| Formula | Symmetry | System | Method | E_vac − E_CBM [eV] |
|---|---|---|---|---|
| cubic SrF2 | Fm-3m | (111) surface, 10.0 Å film | WC | 0.6 |